Computed values

Calculations on interstitial Ga (Ga_i) in monoclinic gallium(III) telluride in Cc (in the growth that favours it most) with r2SCAN+rVV10 with HSE06 band edges yield a midgap formation energy of 1.83 eV.
With r2SCAN+rVV10 with HSE06 band edges, we obtain for a substitutional N impurity at the Te site (N_Te) in cubic Zn3BeTe4 in P-43m (in the growth that favours it most) a midgap formation energy of 2.61 eV.